Compound & Symmetry & Theory & Remark & Result \\
\hline
Li$_2$In$_2$TeSe$_3$ & C2 & SCAN+rVV10 & - & direction-averaged hole mass m$_h$ (harmonic mean) 0.455 m_e \\
Ba$_2$SrO$_3$ & Immm & WC & doubtful & direction-averaged hole mass m$_h$ (harmonic mean) 0.894 m_e \\
Ba$_2$ZnAsSb & P2$_1$/m & HLE17 & - & direction-averaged hole mass m$_h$ (harmonic mean) 0.264 m_e \\
KLiO & I4/mmm & PBEsol & doubtful & direction-averaged hole mass m$_h$ (harmonic mean) 3.675 m_e \\
KInSTe & Cc & PBEsol & - & direction-averaged hole mass m$_h$ (harmonic mean) 0.622 m_e; VRH shear modulus G 7.30 GPa; polycrystalline Young's modulus (Hill) 19.43 GPa; Poisson's ratio (Voigt–Reuss–Hill average) 0.331; v$_L$ (polycrystal) 2.723 km s⁻¹ \\
HfPt$_3$S$_6$Se$_2$ & P3m1 & optPBE-vdW & - & direction-averaged hole mass m$_h$ (harmonic mean) 1.378 m_e \\
Ca$_2$MgAl$_2$Se$_6$ & P1 & optPBE-vdW & doubtful & direction-averaged hole mass m$_h$ (harmonic mean) 1.731 m_e \\
BaMgTeSe & Pm & LDA & - & direction-averaged hole mass m$_h$ (harmonic mean) 0.273 m_e; mixing energy relative to BaMgTe$_2$ and BaMgSe$_2$ in the R3m structure 28.69 meV per atom \\
In3GaAlP5 & R3m & PBEsol & - & direction-averaged hole mass m$_h$ (harmonic mean) 0.187 m_e; VRH shear modulus G 37.17 GPa; polycrystalline Young's modulus (Hill) 95.32 GPa; elastic stiffness constant C$_{11}$ 128.2 GPa; elastic stiffness constant C$_{12}$ 47.35 GPa \\
half-Heusler HfPtGe & F-43m & GLLB-SC & - & direction-averaged hole mass m$_h$ (harmonic mean) 0.297 m_e \\
YZnAsO & R$\bar{3}$m & PBEsol & - & direction-averaged hole mass m$_h$ (harmonic mean) 0.287 m_e; VRH shear modulus G 53.32 GPa; polycrystalline Young's modulus (Hill) 135.7 GPa; elastic stiffness constant C$_{11}$ 177.9 GPa; elastic stiffness constant C$_{12}$ 69.04 GPa \\
RbKLi$_2$Se$_2$ & P4mm & r²SCAN & doubtful & direction-averaged hole mass m$_h$ (harmonic mean) 1.005 m_e \\
BAl$_3$P$_2$As$_2$ & Pmm2 & WC & - & direction-averaged hole mass m$_h$ (harmonic mean) 0.292 m_e \\
Na3As-type sodium phosphide & - & vdW-DF-cx & - & direction-averaged hole mass m$_h$ (harmonic mean) 0.254 m_e \\
Li2SiSSe2 & Cmc21 & r²SCAN & - & direction-averaged hole mass m$_h$ (harmonic mean) 0.904 m_e \\
Sc$_2$O$_2$ClI & P4mm & PBEsol & - & direction-averaged hole mass m$_h$ (harmonic mean) 0.550 m_e \\